Formula	Space group	Functional	Result
AgRh3Ba8	R-3m, no. 166	r2SCAN+rVV10	average Bader volume of Ba 42.2 Å3; average Bader volume of Rh 41.3 Å3; average Bader volume of Ag 46.5 Å3
MnSrLi2Cl6	R3, no. 146	r2SCAN+U	average Bader volume of Li 3.8 Å3; average Bader volume of Sr 18.9 Å3; average Bader volume of Mn 11.8 Å3; average Bader volume of Cl 31.8 Å3